formula & space group & case & method & volume [Å³/atom] \\
\hline
ordered Mg$_{0.75}$Zn$_{0.25}$O & P-6m2 & [11-20] axis strained uniaxially by +3% & rigid-ion Morse (force field) & 11.2 \\
ordered In$_{0.25}$Ga$_{0.75}$P$_{0.25}$Sb$_{0.25}$As$_{0.5}$ & Pmm2 & - & PET-MAD-S 1.6 (machine-learned potential) & 24.9 \\
ScRuCoIn & F-43m & - & LDA & 14.9 \\
ordered CuBS$_{0.5}$TeSe$_{0.5}$ & C2 & - & r²SCAN & 18.4 \\
ordered ZnS$_{0.6}$Te$_{0.4}$ & C2 & [010] axis strained uniaxially by +1.5% & PET-OMat-S (machine-learned potential) & 23.7 \\
LuTi$_2$Al$_3$Ga & Fmm2 & - & HSE & 17.7 \\
Cs2K2ZnP2 & R-3m & - & HSE & 39.2 \\
ZrNiSi$_2$ & P4mm & - & r2SCAN+rVV10 & 14.9 \\